{"compound": "W3O8", "space_group": "P2/c, No. 13", "system": "Ta-on-W substitution (Ta_W) (site 1 of 2), 16.7% Ta doping", "method": "PBEsol", "remark": "doubtful: the average over energy may be far from the value at the Fermi level itself, and can even change the other way", "N(E) within ~0.4 eV of EF [states/eV per atom]": 0.355}
{"compound": "CaNi3O4", "space_group": "Pm-3n, No. 223", "system": "S-on-O substitution (S_O), 1 out of 16", "method": "LDA", "N(E) within ~0.4 eV of EF [states/eV per atom]": 0.452}
{"compound": "AgZnIn", "space_group": "P3m1, No. 156", "method": "HISS", "N(E) within ~0.4 eV of EF [states/eV per atom]": 0.267}
{"compound": "MnB2", "space_group": "P6/mmm, No. 191", "method": "MGGAC", "N(E) within ~0.4 eV of EF [states/eV per atom]": 0.122, "maximum atom-resolved spin moment [μ_B]": 3.036, "measured": "ordered moment = 2.6 μB (for Mn, 77 K)"}
{"compound": "Ta2NbMoS8", "space_group": "Pmm2, No. 25", "system": "neutral S vacancy (V_S) (next to 1 Nb and 2 Ta), 24-atom supercell", "method": "r2SCAN+rVV10", "N(E) within ~0.4 eV of EF [states/eV per atom]": 0.386}
{"compound": "CaMgAg4", "space_group": "F-43m, No. 216", "system": "Cd-on-Mg substitution (Cd_Mg), 1 out of 4", "method": "MS-B86bl", "N(E) within ~0.4 eV of EF [states/eV per atom]": 0.464}
{"compound": "TaNb2CrN2", "space_group": "P4/nmm, No. 129", "system": "Mn-on-Cr substitution (Mn_Cr), 1 out of 8", "method": "r2SCAN+rVV10", "N(E) within ~0.4 eV of EF [states/eV per atom]": 0.495}
{"compound": "CsCl-type RhIn", "space_group": "Pm-3m, No. 221", "system": "Bi-on-In substitution (Bi_In), 1 out of 16", "method": "HSE06", "N(E) within ~0.4 eV of EF [states/eV per atom]": 0.492}
{"compound": "La2NbIr4Ge3", "space_group": "P-4m2, No. 115", "method": "r2SCAN+SOC", "N(E) within ~0.4 eV of EF [states/eV per atom]": 0.570}
{"compound": "Zr3ZnIn2", "space_group": "P4/mmm, No. 123", "system": "neutral H in an interstitial position (H_i), 24-atom supercell", "method": "r2SCAN", "N(E) within ~0.4 eV of EF [states/eV per atom]": 0.632}
{"compound": "Pd3NiSi4", "space_group": "Pm, No. 6", "system": "Ga-on-Si substitution (Ga_Si) (site 2 of 4), 1 out of 16", "method": "r2SCAN+SOC", "N(E) within ~0.4 eV of EF [states/eV per atom]": 0.268}
{"compound": "Ta2WV3C6", "space_group": "P-1", "method": "HSE06", "N(E) within ~0.4 eV of EF [states/eV per atom]": 0.347}